First-principles data

Within TASK, interstitial O near the interface of amorphous HfO2 on amorphous In2O3 (2.9 Å into the amorphous In2O3 from interface 2, bonded to 1 Hf + 2 In at charge +1, bonded to 4 In at charge -2) (remark: one site in one model; the glass itself may hold the carrier; the defect moves or rebonds away from this site; a charge may be bound only by the small cell; the same calculation in HSE06 missed its lab check) is found to have a transition level above valence band of amorphous In2O3 (+1/0) of 0.40 eV.